r2SCAN shifted to the HSE06 gap + SOC gives CsAt₂ (#139) a direct absorption coefficient at 589 nm of 39 per μm.
r2SCAN+rVV10 shifted to the HSE06 gap predicts that C12H14FeN4O6 (P-1) has a direct absorption coefficient at 589 nm of 19 per μm.
r2SCAN+rVV10 shifted to the HSE06 gap predicts that PbOs2O2Cl6 (Immm) has a direct absorption coefficient at 589 nm of 90 per μm.
r2SCAN+rVV10 shifted to the HSE06 gap predicts that FeGeOTe (Pbcm) has a direct absorption coefficient at 589 nm of 63 per μm.